When bulk HfO2 (monoclinic, P21/c) is measured, the band gap is 6.0 eV (approximate). At the HSE06@PBE level, the (100) surface of HfO2 [P42/nmc] (7.2 Å film) shows a theoretical electronic band gap of 5.5 eV.

According to GLLB-SC, a sheet of 1T-HfS2 [P-3m1] (3 layers) (remark: doubtful: the result may have an error that comes from the set-up or the analysis) has an average electron effective mass of 0.44 m0.

At the LDA level, a (100)-oriented surface of CoNiB2 (cobalt nickel boride) [#31] (4.5 Å film) shows a WF of 5.5 eV.

At the PBEsol level, the (100) surface of TaAs [I41md] (3.5 Å film) shows an ionisation energy of 5.0 eV.